DFT results

Within LDA, rhombohedral AuSbO2 (R-3m, rhombohedral) (2.5 GPa) (remark: doubtful) is found to have a density of states within about 0.2 eV of the Fermi level of 0.082 states/eV per atom.
Within PBE, rhombohedral Ta4WC5 (R-3m, rhombohedral) ((0001) biaxial strain, ε = +0.75%) is found to have a density of states within about 0.2 eV of the Fermi level of 0.355 states/eV per atom, an energy relative to the unstrained cell of 2.126 meV/atom and a mean in-plane stress, positive in tension of 4.321 GPa.
orthorhombic Fe2CSe (Pmc21, orthorhombic) (at the lattice parameters of Fe2CTe) was studied in PBE, where its density of states within about 0.2 eV of the Fermi level equals 0.778 states/eV per atom, its spin polarisation near the Fermi level equals -58.68 % and its largest spin moment on one atom equals 1.486 μB.
orthorhombic VIrSi2 (Pmc21, orthorhombic) ((001) biaxial strain, ε = -2%) was studied in rev-vdW-DF2, where its density of states within about 0.2 eV of the Fermi level equals 0.519 states/eV per atom.
Within PBE, cubic NiAs (F-43m, cubic) is found to have a density of states within about 0.2 eV of the Fermi level of 0.826 states/eV per atom, a mean Fermi velocity of 6.371 10⁵ m/s and an energy relative to the Cmc21 structure of 326.5 meV/atom.
Ni2GeSi (Pmn21) (on the lattice of Pd2GeSi) was studied in LDA (remark: doubtful), where its density of states within about 0.2 eV of the Fermi level equals 0.385 states/eV per atom.
monoclinic AgCuAl2 (Cm, monoclinic) (+1.6% strain applied along the [001] axis) was studied in vdW-DF, where its density of states within about 0.2 eV of the Fermi level equals 0.340 states/eV per atom and its mean Fermi velocity equals 10.16 10⁵ m/s.
Within PBE, Ta2VSi6 (C222) (+3% biaxial strain in the (001) plane) is found to have a density of states within about 0.2 eV of the Fermi level of 0.391 states/eV per atom, an energy relative to the unstrained cell of 28.96 meV/atom and a mean in-plane stress, positive in tension of 10.31 GPa.